DFT results

compound	symmetry	method	shear modulus of elasticity [GPa]	Young's modulus of elasticity [GPa]	experiment
Ba2 Ni1 O6 Pt1	#166	r2SCAN+U	38	103	-
Rb2 Te3	#71	DFT-LDA	13	32	-
Al1 Ru1 Tm2	#123	r²SCAN	52	132	-
Cd1 Ge1 In3 N5	#4	r²SCAN	62	164	-
Ir1 Mn1 Si1	#62	r²SCAN	92	235	-
Ge1 Ni12 Sn2 Zn9	#164	r²SCAN	34	96	-
Cu1 In1 Te2	#122	r²SCAN	22	57	Young's modulus = 64 GPa (chalcopyrite, ultrasound)
Ca12Ga8Al3Si12AsN36	P1	r²SCAN	83	214	-